We ran PBE0 on phosphorus(III) bromide (PBr3) (P6_3) (+1% isotropic strain within the (0001) plane) and found that its theoretical bandgap is 4.8 eV.
We ran PBE on SrGe2SiS5 (Cm) and found that its theoretical bandgap is 0.9 eV.